1. MAX-phase GaV₂C, (101̄0) plane strained biaxially by -1.2%: HSE density of states within about 0.2 eV of the Fermi energy 0.414 states/eV per atom, energy difference ΔE with respect to the unstrained lattice 4.586 meV per atom, mean in-plane normal stress in the tension-positive convention -5.407 GPa
2. RbCsH₂Cl₄ in I422: LDA electron effective mass 0.42 m_0
3. MgCu2SiSSe3 in Cm, +1.6% biaxial strain in the (001) plane: r²SCAN electron effective mass 0.19 m_0
4. HgCuAgGeTe₄ in I4̄: optPBE-vdW ΔEf -0.1 eV/atom
5. Mo₂WSe₄Te₂ in P6̄m2: r²SCAN (remark: doubtful: it includes the strain energy of another functional's geometry) ΔEf -0.5 eV/atom
6. VCuCd2 in P4/mmm, on the lattice of VCuGa2: N12 (remark: doubtful: a control may not isolate what it is meant to, or may not be quite as described) B0 271 GPa
7. C₅FeO₅ in C2/c, at 4 gigapascals: LDA (remark: doubtful) reciprocal of the direction-averaged inverse hole effective mass 4.913 m_0
8. Hf3Zr2WN6 in P3m1: GGA-PBEsol elastic stiffness constant C33 523.4 GPa, elastic stiffness constant C44 111.0 GPa, Poisson's ratio (Hill) 0.283, longitudinal sound speed in the polycrystalline material 6.279 km s⁻¹, speed of sound (shear waves, polycrystal) 3.454 km s⁻¹, Debye temperature (elastic) 511.5 K